| crystal | space group | system | theory | remark | result |
|---|---|---|---|---|---|
| Sr2ZnS3 | Pnma, orthorhombic | - | r2SCAN+rVV10 | - | depth of the self-trapped hole's level 0.48 eV; hole self-trapping energy 0.03 eV |
| δ-AuSn | P63/mmc | - | r2SCAN, for its lowest face | - | surface energy 0.62 J/m²; work function 4.31 eV |
| Tb2PbTe | I41/amd, tetragonal | - | DFT-r2SCAN | 4f levels left out | calculated band gap 0.00 eV |
| Ag2CdSiTe4 | I-42m, tetragonal | - | the study of doping limits (r2SCAN, against HSE06's band edges) | - | n-type doping limit below the conduction-band bottom 0.59 eV; p-type doping limit above the valence-band top 0.07 eV |
| La8TaV7O32 | P1, triclinic | - | DFT-HSE06 | - | formation energy -3.14 eV/atom |
| ZrSnO3 | Pbam | (001) surface, against: GaAs | DFT-r2SCAN | - | semilocal ionisation energy 4.81 eV; semilocal electron affinity 2.18 eV |
| Bi8GeSi7O28 | Cm | - | r2SCANh | - | magnetic moment 0.00 μB/atom |
| BiB31N32 | Imm2 | - | HSE06+D3 | - | formation energy -1.12 eV/atom |
| TlAlTe2 | I4/mcm, tetragonal | - | r2SCAN+rVV10 | - | volume 31.0 Å³/atom |
| Rb2Sn2O3 | R-3m, rhombohedral | (0001) face | r2SCAN+rVV10 | - | ionization potential 2.76 eV |
| Pb3As2Te2S4 | R-3m, rhombohedral | - | r2SCAN+rVV10 | - | shear modulus 25 GPa; Young's modulus 64 GPa |
| Mg3FeO4 | Pm-3m, cubic | - | r2SCAN+U | - | volume 9.6 Å³/atom |